Computed values

Q: What does harmonic transition-state theory on r²SCAN+rVV10//rev-vdW-DF2 give for the reaction Ir(cyclo[C(CHCH3)CHCHCHCH])* → Ir* + cyclo[C(CHCH3)CHCHCHCH]* on Al/Ir-terminated IrAl(110) (remark: the same calculation in rev-vdW-DF2 missed its lab check on barriers; a much lower path may exist)?
A: The log₁₀ of the forward rate constant kf (s⁻¹) at 200 °C is -3.3, the log₁₀ of the forward rate constant kf (s⁻¹) at 300 °C is -0.4, the log₁₀ of the forward rate constant kf (s⁻¹) at 400 °C is 1.7 and the 300 °C reverse rate constant per site at unit coverages, log10(k/s⁻¹) is 6.7.

Task: estimate the harmonic transition-state theory on optB88-vdW//rev-vdW-DF2 result for hydrogen loss from adsorbed CHNH₂ (CHNH₂* → CNH₂* + H*) on the Ni/Si-terminated NiSi(010) slab with bulk axes b < a < c (remark: the same calculation in rev-vdW-DF2 missed its lab check on barriers).
Answer: log₁₀ of the forward rate constant kf (s⁻¹) at 200 °C 2.9, log₁₀ of the forward rate constant kf (s⁻¹) at 300 °C 4.9, log₁₀ of the forward rate constant kf (s⁻¹) at 400 °C 6.3 and 300 °C reverse rate constant per site at unit coverages, log10(k/s⁻¹) 6.2

Q: What does HSE06 on r²SCAN geometries give for an O atom (bonded to 1 In and 3 Zn at 1.98 to 2.21 Å) in amorphous In-Ga-Zn oxide (In:Ga:Zn = 5:1:6) (defect-free, quenched sample 1) (remark: such values missed their lab check; a learned potential made the glass)?
A: The ¹⁷O quadrupolar coupling constant C_Q is 3.50 MHz.

Q: What does LAK on r²SCAN geometries give for an O atom (bonded to 1 In and 3 Zn; 3.80 Å from the defect) at interstitial H (charge +1; as a hydroxyl; nearest metals Zn at 2.3 Å, Zn at 2.4 Å, Zn at 2.4 Å, Zn at 2.5 Å and Zn at 2.9 Å) in amorphous InZnO_x (In/Zn = 1/5) (remark: such values missed their lab check; a learned potential made the glass; includes a lasting rearrangement of the glass)?
A: The ¹⁷O quadrupolar coupling constant C_Q is -1.44 MHz.

Q: What does harmonic transition-state theory on RPBE//rev-vdW-DF2 give for CH₃N(CH₂)CH₂CHN(C)CH₃(ads) → CH₃N(C)CHCH₂N(CH₂)CH₂(ads) + H(ads) on CoAl(110) with mixed Al/Co termination?
A: The log₁₀ of the forward rate constant kf (s⁻¹) at 200 °C is 5.1, the log₁₀ of the forward rate constant kf (s⁻¹) at 300 °C is 6.5, the log₁₀ of the forward rate constant kf (s⁻¹) at 400 °C is 7.5 and the 300 °C reverse rate constant per site at unit coverages, log10(k/s⁻¹) is 5.3.

Task: estimate the PBEsol ΔSCF on r²SCAN+rVV10 geometries result for a surface Ir atom (bonded to 9 Ir, and to N of the adsorbate; 0.2 Å above the adsorbate-free surface's top heavy atom) beside reacted ZrCp(NMe2)3 (split into C9H17N2Zr (on Ir) and C2H6N (on Ir)) on bare Ir(111) (coverage 0.98 per nm²) (remark: its lab check passed, but had no case like this; other products may be lower).
Answer: Ir 4f7/2 core-level binding energy (CLBE, Fermi-level reference, aligned to one measured peak) 60.91 eV and ΔEB(Ir 4f7/2) relative to the substrate line 0.11 eV

Task: estimate the PBEsol on rescaled r²SCAN geometries result for a free-standing 0.57 nm thick (110) film of CuAl2 [I4/mcm] (5 atomic layers, both faces Al-terminated and cut 1.35 Å above the next Al layer, with 4.9 H atoms/nm² adsorbed in an ordered layer on the top face, 300 K, current along [001]) (remark: not checked against measurements).
Answer: ballistic conductance per unit width 5.37 G₀/nm, ballistic conductance per unit cross-sectional area 0.735 ×10¹⁵ S/m², per-area ballistic conductance ratio (G/A)/(G/A)_bulk 0.643, electrical conductivity normalized to the bulk value for the same constant relaxation time 0.374 and ballistic conductance normalised by that of the bare film for the same transport direction 0.781

Q: What does CCSD(T)//ωB97X-D3(BJ) give for dissociative attachment (e + HBr → Br⁻ + H, gas phase) (remark: not checked against measurements)?
A: The thermochemical threshold at 0 K is 0.41 eV.